Calculated properties

Formula	Symmetry	Case	Method	Remark	Isotropic on-site force constant of Be [eV/Å²]
zinc-blende ZnSe	-	substitutional beryllium impurity at the zinc site (Be_Zn), neutral charge state	HSE06	a lower structure may have been missed; this charge state may not be the stable one	6.2
cubic BAs	F-43m	Be on B's site, charge -1	HSE06	-	14.6